Calculated properties

- cubic SrSnF₆(110) surface in Fm3̄m, terminated by 2 F over SrSnF₂: r²SCAN filled surface states above valence top 1.66 eV, tensile surface stress averaged over directions 0.2 N/m
- SrBiSe2F in P4/nmm, (001) surface, ending in Se over Bi: r²SCAN+rVV10 filled surface states above valence top 0.24 eV, tensile surface stress averaged over directions 0.4 N/m
- tusionite (MnSn(BO₃)₂), (011̄2) face, terminated by a half layer of B₂O₂ over 2 O: r²SCAN+U filled surface states above valence top 0.12 eV, empty surface states below conduction bottom 0.12 eV, tensile surface stress averaged over directions 1.0 N/m
- scheelite-type zirconium germanate(101) surface, terminated by O over Ge, O and O: r²SCAN filled surface states above valence top 0.78 eV, tensile surface stress averaged over directions -1.0 N/m
- orthorhombic MgCl₂·H₂O(102) surface in Pnma, terminated by a half layer of Cl over Cl: r²SCAN+rVV10 filled surface states above valence top 1.18 eV, empty surface states below conduction bottom 0.31 eV, tensile surface stress averaged over directions 0.2 N/m
- orthorhombic RbBaTaS₄(101) surface in Pnma, terminated by 2 S over Rb: r²SCAN+rVV10 filled surface states above valence top 0.23 eV, empty surface states below conduction bottom 0.20 eV, tensile surface stress averaged over directions 0.4 N/m
- In7GaO12 in C2/c, (21-1) surface, ending in 3 O over 2 O: r²SCAN filled surface states above valence top 0.34 eV, tensile surface stress averaged over directions 2.0 N/m
- orthorhombic strontium hexafluorozirconate(111) surface in Cmme, terminated by F (out of SrF) over F, F, Sr (out of SrF) and ZrF: r²SCAN filled surface states above valence top 0.71 eV, tensile surface stress averaged over directions 0.9 N/m
- tetragonal Cd₅TeS₄(100) surface in I4̄m2, terminated by Cd₅TeS₄ over Cd₅TeS₄: r²SCAN+rVV10 filled surface states above valence top 0.17 eV, tensile surface stress averaged over directions 0.2 N/m
- Ga3AlO6 in P-1, (001) surface, ending in 2 O over GaAl: r²SCAN filled surface states above valence top 1.29 eV, tensile surface stress averaged over directions -0.7 N/m
- monoclinic Mg₂Cd₂TeSe₃(001) surface in C2, terminated by a half layer of Te over Cd: r²SCAN+rVV10 filled surface states above valence top 1.35 eV, tensile surface stress averaged over directions 0.3 N/m
- rhombohedral manganese phosphorus triselenide(101̄1) surface in R3̄, terminated by P over Se: r²SCAN+rVV10 filled surface states above valence top 0.20 eV, empty surface states below conduction bottom 0.78 eV, tensile surface stress averaged over directions 0.5 N/m
- monoclinic Y₃In₅S₁₂(001) surface in P2₁/m, terminated by S over InS: r²SCAN filled surface states above valence top 0.40 eV, tensile surface stress averaged over directions -0.3 N/m
- LiSr2Al(CN2)4 in C2/c, (11-1) surface, ending in 2 Sr over N: r²SCAN filled surface states above valence top 0.24 eV, empty surface states below conduction bottom 0.10 eV, tensile surface stress averaged over directions -0.9 N/m
- monoclinic KDy(CO₃)₂(110) surface in C2/c, terminated by O over K: r²SCAN (remark: 4f levels left out) filled surface states above valence top 0.65 eV, tensile surface stress averaged over directions 0.7 N/m
- SrO2 in Pnma, (010) surface, ending in SrO2 over SrO2: r²SCAN filled surface states above valence top 0.37 eV, tensile surface stress averaged over directions 1.7 N/m
- cubic La₃Bi₅O₁₂(100) surface in I4̄3m, terminated by a half layer of La₂Bi₄ over Bi: r²SCAN filled surface states above valence top 0.21 eV, tensile surface stress averaged over directions 0.3 N/m
- SrCuSbOSe2 in P21/m, (10-1) surface, ending in Cu over Se: r²SCAN filled surface states above valence top 0.13 eV, tensile surface stress averaged over directions -0.1 N/m
- rhombohedral SrNi(SeO₄)₂(112̄12) surface in R3̄, terminated by O (out of SrNiSe₂O₆) over O, SrNiSe₂O₅ (out of SrNiSe₂O₆) and O: r²SCAN+U filled surface states above valence top 0.42 eV, tensile surface stress averaged over directions 0.4 N/m
- orthorhombic C₁₀H₈CdCl₂N₂(010) surface in Pban, terminated by 2 H over 2 H and Cl: r²SCAN+rVV10 filled surface states above valence top 0.32 eV, tensile surface stress averaged over directions -0.1 N/m
- SrZr4(PO4)6 in R-3, (0001) surface, ending in Zr over 3 O: r²SCAN filled surface states above valence top 0.36 eV, tensile surface stress averaged over directions -1.5 N/m
- double perovskite calcium orthotellurate(101̄) surface, terminated by O over O, O and Ca: r²SCAN filled surface states above valence top 1.14 eV, empty surface states below conduction bottom 1.05 eV, tensile surface stress averaged over directions 2.1 N/m
- BaZn3(BO3)2F2 in P-3, (10-10) surface, ending in ZnF (out of ZnBF) over O, B (out of ZnBF) and O: r²SCAN filled surface states above valence top 0.66 eV, tensile surface stress averaged over directions 0.5 N/m
- SrZr(PO4)2 in P-1, (001) surface, ending in 2 O over P: r²SCAN filled surface states above valence top 0.42 eV, tensile surface stress averaged over directions 0.9 N/m
- Al4Sb3As in P-43m, (100) surface, ending in half a plane of Sb over 2 Al: r²SCAN+rVV10 filled surface states above valence top 0.15 eV, tensile surface stress averaged over directions 1.4 N/m
- monoclinic gadolinium pyrogermanate(110) surface in C2/m, terminated by 2 O over Gd: r²SCAN filled surface states above valence top 0.45 eV, tensile surface stress averaged over directions 1.3 N/m
- MgGaO(BO3) in Pnma, (102) surface, ending in MgGa over MgGaO8: r²SCAN filled surface states above valence top 0.33 eV, tensile surface stress averaged over directions 0.4 N/m
- orthorhombic AgPdGaO₄(110) surface in Imma, terminated by a half layer of Ag over 2 O: r²SCAN filled surface states above valence top 0.13 eV, tensile surface stress averaged over directions 0.5 N/m
- orthorhombic sodium tetrafluoroborate(001) surface, terminated by F over NaBF₂: r²SCAN filled surface states above valence top 0.16 eV, tensile surface stress averaged over directions 0.3 N/m
- tetragonal magnesium fluoride(110) surface, terminated by F over Mg₂F₂: r²SCAN filled surface states above valence top 0.98 eV, empty surface states below conduction bottom 0.12 eV, tensile surface stress averaged over directions 0.5 N/m
- triclinic NaP₁₅(11̄1) surface in P1̄, terminated by 3 P over 3 P and 3 P: r²SCAN+rVV10 filled surface states above valence top 0.12 eV, tensile surface stress averaged over directions 0.1 N/m
- monoclinic Ba₃S₄I₂(110) surface in C2/c, terminated by I over S: r²SCAN+rVV10 filled surface states above valence top 0.62 eV, empty surface states below conduction bottom 0.27 eV, tensile surface stress averaged over directions 0.3 N/m